{"formula": "PbMg8Si7F48", "sg": "R-3", "case": "temperature: 1200", "xc": "PET-MAD corrected by r²SCAN, by classical dynamics at 300 K", "linear thermal expansion coefficient at room temperature from molecular dynamics with a DFT-corrected potential [ppm/°C]": 31.2}